Calculated properties

| crystal | symmetry | system | functional | maximum S²σ/τ at 300 K [×10¹⁰ W/(m K² s)] | maximum S²σ/τ at 600 K [×10¹⁰ W/(m K² s)] | maximum S²σ/τ at 900 K [×10¹⁰ W/(m K² s)] |
|---|---|---|---|---|---|---|
| dicesium trisulfide (Cs₂S₃) | Cmc2₁ | conduction electrons | HSE06 with spin–orbit coupling | 5.4 | 15 | 25 |
| Ba₃Si₆O₁₂N₂ | P3̄ | hole transport | HSE06 with spin–orbit coupling | 11 | 15 | 14 |